{"compound": "InW17As2", "space_group": "P4/nmm", "method": "r2SCAN", "elongation of the equilibrium shape": 1, "flatness of the equilibrium shape": 20.70, "share of the equilibrium shape on its main form of face [%]": 91, "mean surface energy of the equilibrium shape [J/m²]": 0.35, "sphericity of the equilibrium shape": 0.29}
{"compound": "Zr6TaIn3C6Bi2", "space_group": "Pm", "method": "r2SCAN+rVV10", "elongation of the equilibrium shape": 1.26, "flatness of the equilibrium shape": 3.22, "share of the equilibrium shape on its main form of face [%]": 65, "mean surface energy of the equilibrium shape [J/m²]": 0.88, "formation energy of a 5 nm particle [eV per atom]": -0.575, "sphericity of the equilibrium shape": 0.67}
{"compound": "Be3ZnO4", "space_group": "I-42m", "method": "r2SCAN+rVV10", "elongation of the equilibrium shape": 1, "flatness of the equilibrium shape": 1.08, "share of the equilibrium shape on its main form of face [%]": 71, "mean surface energy of the equilibrium shape [J/m²]": 1.49, "formation energy of a 5 nm particle [eV per atom]": -2.502, "sphericity of the equilibrium shape": 0.90}
{"compound": "Pd5Ge2", "space_group": "C2/c", "method": "r2SCAN", "elongation of the equilibrium shape": 1.04, "flatness of the equilibrium shape": 1.03, "share of the equilibrium shape on its main form of face [%]": 20, "mean surface energy of the equilibrium shape [J/m²]": 1.29, "formation energy of a 5 nm particle [eV per atom]": -0.275, "sphericity of the equilibrium shape": 0.97}
{"compound": "pseudowollastonite-type barium germanate", "method": "r2SCAN", "elongation of the equilibrium shape": 1.44, "flatness of the equilibrium shape": 1.08, "share of the equilibrium shape on its main form of face [%]": 25, "mean surface energy of the equilibrium shape [J/m²]": 0.62, "formation energy of a 5 nm particle [eV per atom]": -2.406, "sphericity of the equilibrium shape": 0.90}
{"compound": "V3Ta3C", "space_group": "Fd-3m", "method": "r2SCAN", "elongation of the equilibrium shape": 1, "flatness of the equilibrium shape": 1, "share of the equilibrium shape on its main form of face [%]": 51, "mean surface energy of the equilibrium shape [J/m²]": 2.92, "formation energy of a 5 nm particle [eV per atom]": -0.020, "sphericity of the equilibrium shape": 0.95}
{"compound": "IrCa2O4", "space_group": "P-62m", "method": "r2SCAN", "elongation of the equilibrium shape": 1.35, "flatness of the equilibrium shape": 1, "share of the equilibrium shape on its main form of face [%]": 55, "mean surface energy of the equilibrium shape [J/m²]": 1.18, "formation energy of a 5 nm particle [eV per atom]": -2.131, "sphericity of the equilibrium shape": 0.93}
{"compound": "KMn5Ge3", "space_group": "P4/nmm", "method": "r2SCAN", "elongation of the equilibrium shape": 1, "flatness of the equilibrium shape": 2.25, "share of the equilibrium shape on its main form of face [%]": 54, "mean surface energy of the equilibrium shape [J/m²]": 0.62, "formation energy of a 5 nm particle [eV per atom]": -0.007, "sphericity of the equilibrium shape": 0.82}